First-principles data

B diffusion along the (21-31) twin boundary in hcp Ru | r2SCAN (remark: this method missed its lab check) | interstitial B migration energy along [-12-1-3] 1.00 eV | migration barrier of the interstitial B (in the plane, perpendicular to [-12-1-3]) 2.28 eV
β-Ga2O3, Sr atom occupying a Ga lattice site (SrGa), charge 0, spin 1/2, on the Ga site with 6 O at a mean 2.00 Å, about C1 symmetry, nucleus: Ga with 4 O at 1.82 to 1.86 Å, 2.92 Å from the atom with the most spin | HSE06 (remark: a lower, rearranged state exists; the isotropic part lacks core polarization) | gallium-69 contact hyperfine constant -33.1 MHz | axial hyperfine coupling constant b of ⁶⁹Ga (with A∥ = a + 2b) -0.67 MHz
zinc-blende GaAs (F-43m), Ir on Ga's site, charge +1, 1 unpaired electron, no free-carrier scattering, 1e20 defects/cm³ | PBEsol (partly with r²SCAN force constants) + T-matrix and Boltzmann transport (remark: the same calculation in r2SCAN missed its lab check on dopants that give free carriers; the defect's scattering is probably a little low; leaves out scattering by the defect's spin or reorientation; rough, as its electronic state depends on the k-points) | mean inverse phonon lifetime at 0.5 THz from defect-induced force-constant changes alone 0.60 ns⁻¹ | mean inverse phonon lifetime at 1 THz from defect-induced force-constant changes alone 34 ns⁻¹ | mean inverse phonon lifetime at 1.5 THz from defect-induced force-constant changes alone 110 ns⁻¹ | mean inverse phonon lifetime at 2 THz from defect-induced force-constant changes alone 50 ns⁻¹ | mean inverse phonon lifetime at 3 THz from defect-induced force-constant changes alone 48 ns⁻¹ | mean inverse phonon lifetime at 4 THz from defect-induced force-constant changes alone 11 ns⁻¹
rutile GeO2 (P42/mnm), Ga on Ge's site next to a vacancy of O, charge 0, spin 1/2, about Cs symmetry, nucleus: Ge with 6 O at 1.88 to 1.90 Å, 3.41 Å from the atom with the most spin | HSE06 (remark: this charge is never the stable one) | C_Q(⁷³Ge) 13.2 MHz | asymmetry parameter η 0.10 | net unpaired spin inside the atomic Voronoi polyhedron 0.017 electrons | s-projected spin magnetization within the atom's PAW sphere 0.011 electrons | local p-channel spin population (PAW-sphere projection) 0.009 electrons | d-projected spin magnetization within the atom's PAW sphere 0.003 electrons
BAs (F-43m), one-dimensional strain normal to (110), laterally clamped | r2SCAN | in-plane normal stress along [001] at maximum stress (tension positive) 7.83 GPa | in-plane normal stress component orthogonal to [001] at the stress maximum (positive if tensile) 2.19 GPa | d_min(B–As) at peak stress (neighbor pairs of the unstrained lattice) 2.08 Å | longest B-As distance at maximum stress among pairs that are neighbours in the undeformed lattice 2.41 Å
N2H4* → 2 NH2* on Cp-precovered Ir(211) (1.6 Cp/nm²), A = 1.82 nm² | rev-vdW-DF2 | d(N–N) at the saddle point for the bond being cleaved 1.74 Å | imaginary frequency of the transition state (magnitude, rigid slab) 463 cm⁻¹ | q_ads(TS), net Bader charge 0.07 e | ZPE(TS) − ZPE(reactant state) -0.08 eV
step Rh(CH2CHCH2)(CO)2* + O* → Rh(CO)2* + CH2CHCH2O* on Rh(111) with a preadsorbed O coverage of 7.9 nm⁻², A = 1.01 nm² | rev-vdW-DF2 (remark: this method missed its lab check on clean surfaces' barriers; the layer rearranges into a higher form than its reference, and a lower one may exist; the barrier may be too high, as the path starts above the reactants' lowest state; the search may have missed a lower arrangement of the layer; the barrier may be too low, as DFT didn't follow the whole path; DFT didn't follow the whole path) | E_TS − E_IS, with the reactants adsorbed separately as the initial state 2.29 eV
initially adsorbate-free β-Si3N4(0001) surface in a rearranged configuration, at an adsorbed HF loading of 9.3/nm², reaction HF(g) → HF(surface, split or whole), cell area 1.50 nm² | rev-vdW-DF2//r²SCAN+rVV10 (remark: not checked against measurements; a rebuilt layer, which a real surface needn't reach; its edge-sharing tetrahedra may be unusually reactive) | ΔE_r averaged over coverage from 0 to this value -2.79 eV | mean energy change of the reaction on going from 6.0 nm⁻² to this coverage -0.94 eV
NbAl3 (I4/mmm), D0_22 structure, under negative hydrostatic pressure | PBEsol | negative pressure −P at an average linear strain of 12% 22.1 GPa | negative pressure −P at an average linear strain of 14% 22.7 GPa | negative pressure −P at an average linear strain of 16% 22.8 GPa | negative pressure −P at an average linear strain of 18% 22.6 GPa | negative pressure −P at an average linear strain of 20% 22.0 GPa
amorphous In-Zn-O with In:Zn = 2:1, hydroxyl's H at interstitial H (charge -1; with two electrons trapped on metals) | r2SCAN (remark: such values missed their lab check, which had only other elements; a learned potential made the glass; most sites may ionize in a larger cell; some sites aren't minima in HSE06; most sites include a lasting rearrangement of the glass; most sites are probably less stable than at charge +1) | average of abs(C_Q) for hydrogen-2 over the 6 sites where the O it is bound to is bonded to 3 In 0.232 MHz | mean magnitude of the ²H quadrupolar coupling constant C_Q over the 3 sites whose O is bonded to 1 In and 1 Zn 0.222 MHz | mean magnitude of the ²H quadrupolar coupling constant C_Q over the 9 sites whose O is bonded to 1 In and 2 Zn 0.260 MHz
amorphous Al2O3 with no surface termination, one impact of a neutral 25 eV Ar atom, θ = 0° from the surface normal, impact parameter b = 0.79 Å (O, depth 0.6 Å) and 0.88 Å (Al, depth 1.2 Å), T_slab = 0 K, depth = 0 at the topmost host atom, negative above | r²SCAN molecular dynamics (remark: one trajectory, not a mean; a learned potential made the glass) | distance from the projectile to the nearest atom at 56.5 fs 2.75 Å | distance from the projectile to the nearest atom at 78 fs 2.82 Å | distance from the projectile to the nearest atom at 99.2 fs 3.14 Å | distance from the projectile to the nearest atom at 122.4 fs 3.23 Å | distance from the projectile to the nearest atom at 143.9 fs 3.32 Å | distance from the projectile to the nearest atom at 167 fs 3.70 Å
amorphous 1:1:4 indium-gallium-zinc oxide, O atom (bonded to 4 Zn; 2.78 Å from the defect) at an O vacancy holding one H (charge -1; as H on metal; the missing O was bonded to 1 In, 1 Ga and 2 Zn; nearest metals Ga at 1.9 Å, Zn at 2.1 Å, In at 2.4 Å, Zn at 2.6 Å and In at 3.3 Å) | r2SCAN (remark: not checked against measurements; a learned potential made the glass; it may ionize in a larger cell; metals trap two of the electrons, and in HSE06 such forms are almost never as stable as charge +1; without the cell's charged background, about 0.2 eV higher per unit of positive charge; with the core hole its sign may differ) | O 1s binding energy shift in the initial-state approximation, relative to the O mean in the pristine film 0.05 eV | defect-induced initial-state shift in the O 1s binding energy of the same atom 0.10 eV
unsaturated bond on a Ga atom bonded to three As atoms, close to the interface of HfO2 on GaAs(110), 1.0 Å into the GaAs from interface 2, the lower (110) face of GaAs against HfO2, total charge 0, reaction: Ga• + HCl → Ga-Cl + H | HSE06 (remark: one path at one site in one model; the released atom ends up bonded, not free; an end point may not be fully relaxed; not checked against measurements) | forward energy barrier 0.37 eV | reverse barrier 1.34 eV | energy of the final state relative to the initial state -0.98 eV
4H-SiC, complex formed by a Si antisite on the C site and a Mg atom occupying a Si lattice site (SiC–MgSi), 4H polytype, charge -1, spin 1/2, on the quasi-cubic site of C and the quasi-cubic site of Si, about C3v symmetry, nucleus: C with 4 Si at 1.87 to 1.90 Å, 3.26 Å from the atom with the most spin, mean of 3 alike | r²SCAN on HSE06 geometries (remark: in a test radical the isotropic part was over 25% off the all-electron value) | ¹³C Fermi contact term a 16.2 MHz | ¹³C anisotropic hyperfine parameter b (A∥ = a + 2b) 2.82 MHz
monoclinic ZrO2 (P21/c), Ga on Zr's site next to interstitial F, charge -1, spin 1/2, about C1 symmetry, nucleus: Zr with 7 O at 2.09 to 2.29 Å and 1 F at 2.15 Å, 2.22 Å from the atom with the most spin | HSE06 (remark: this charge is never the stable one) | ⁹¹Zr quadrupole coupling constant C_Q -27.3 MHz | asymmetry parameter η 0.58 | net unpaired spin inside the atomic Voronoi polyhedron -0.015 electrons | s-projected spin magnetization within the atom's PAW sphere -0.003 electrons | local p-channel spin population (PAW-sphere projection) -0.001 electrons | d-projected spin magnetization within the atom's PAW sphere -0.011 electrons
MgAl2O4 in the amorphous state, one triplet O2 molecule, most stable site in a single supercell, center 2.47 Å from the nearest unperturbed host atom, shortest guest–host distance d(O–Al) = 2.32 Å | PBE0-D3(BJ) on r²SCAN+rVV10 geometries (remark: not checked against measurements; a learned potential made the glass; the search can miss sites where the gas takes an electron or reacts; the gas is partly an ion, which semilocal DFT favours) | insertion energy (from the gas phase, negative when bound) 1.63 eV